Simulation summary

| Crystal | Symmetry | System | Functional | Computed band gap in the photodiode [eV] |
|---|---|---|---|---|
| CdZnGeSiAs4 | I-4, #82 | wavelength: 630, thickness: 500, diameter: 5, bias: 0, gap: HSE06, bands: semilocal | HSE06, with r2SCAN's spin-orbit correction | 1.00 |
| MgGa2SiAs4 | I-4, #82 | wavelength: 670, thickness: 2500, diameter: 30, bias: 5, gap: HSE06, bands: semilocal | HSE06, with r2SCAN's spin-orbit correction | 1.25 |